half-Heusler LiInGe (F-43m): theory against experiment

Lattice constant a. Measurements give 6.304 Å (MgAgAs type). Calculations give 6.289 Å with DFT (PBEsol) and 6.312 Å with DFT (r2SCAN).